DFT results

DFT-r2SCAN gives Li2CaMg3Au6 (Cmmm) a DOS within ~0.4 eV of E_F of 0.304 states/eV per atom, a largest normal-mode wavenumber at the simulation cell's Brillouin-zone center of 295.6 1/cm and a formation energy referenced to the P4/mmm phases of CaMgAu2 and LiMgAu2 of 34.66 meV atom⁻¹.

DFT-PBEsol predicts that Cu2CdSnSe2Te2 (Fmm2) has a DOS within ~0.4 eV of E_F of 0.158 states/eV per atom, a VRH shear modulus G of 20.01 GPa, a Hill-averaged Young's modulus of 53.65 GPa, a ν_H of 0.341, a polycrystalline longitudinal sound velocity of 3.712 km/s and a transverse sound velocity v_t of the polycrystalline aggregate of 1.825 km/s.